Computed values

formula, space group, case, functional, remark, result
trigonal Sn5Ge7, No. 156, "gallium incorporated on the germanium sublattice (Ga_Ge) (site 1 of 7), substitution level 1/21", r2SCAN meta-GGA, -, unit-cell edge length a 4.252 Å; c-axis lattice parameter 21.32 Å; mean dopant–neighbour distance over the 4 closest atoms 2.536 Å; relative change in volume per atom -0.107 %
La3RhAl3Sn2, P-62m, -, SevenNet-0 (machine-learned potential), -, formation energy per atom -0.76 eV per atom
orthorhombic lanthanum titanium trioxide, No. 62, "fluorine incorporated on the oxygen sublattice (F_O) (5-fold site), x_F = 8.33%", r2SCAN meta-GGA, -, mean density of states in a window of roughly ±0.4 eV centred on E_F 0.516 states/eV per atom
orthorhombic Sr3As2 (tristrontium diarsenide), No. 71, -, DFT-LDA, doubtful: the gap is so narrow that the bands may be crossed or inverted, calculated smallest direct gap 0.216 eV
MgCdSeTe, Cc, "neutral Xe interstitial, 32-atom cell, from the pure elements", PET-OMat-S (machine-learned potential), -, formation enthalpy 3.20 eV
tetragonal Zn2Ga, No. 139, "neutral zinc vacancy (V_Zn), 27-atom supercell, Ga-rich conditions", r2SCAN meta-GGA, -, formation enthalpy 0.45 eV
CaIn2Ir4Ge4, -, "(001)-oriented film, thickness t ≈ 13 Å (ordered-cell indices), Sn substitution at the outermost Ge sites", DFT-LDA, -, work function 4.67 eV
monoclinic W2Mo3S10, No. 8, -, vdW-DF-cx, doubtful: it includes the strain energy of another functional's geometry, formation energy per atom -1.08 eV per atom